Computed values

r²SCAN run on cubic AlGa3P4 [P-43m], point defect Co_i, atomically ordered alloy finished: nearest-neighbour Co–Ga distance, charge state +1 = 2.47 Å